Simulation summary

Compound, System, Theory, Remark, Bond length between adsorbate Cl and surface Hf [Å], z − z(top heavy atom of the adsorbate-free surface) [Å]
pristine am-HfO₂ surface, "Cl atom (bonded to Hf of the surface) of reacted HCl (split into Cl (on Hf) and H (on O)), coverage 0.84 per nm²", r2SCAN+rVV10, "one small patch, and a learned potential made the glass; other products may be lower", 2.39, 0.5